First-principles data

Within RPBE, F in fcc Ir: grain-boundary diffusion, Σ9 (114)[1-10] symmetric tilt (remark: the same calculation in r2SCAN missed its lab check) is found to have a vacancy-mediated migration barrier of substitutional F on Ir sites along [1-10], as an F–vacancy pair of 1.52 eV, a vacancy-mediated migration barrier of substitutional F on Ir sites along [22-1], as an F–vacancy pair of 2.84 eV, an Em(F_i) along [1-10] of 0.24 eV and an Em(F_i) along [22-1] of 2.80 eV.